Calculated properties

crystal & space group & theory & E$_f$ [eV/atom] \\
\hline
tetragonal NaIn$_2$SbTe$_2$ & I-4m2 & LAK & -0.60 \\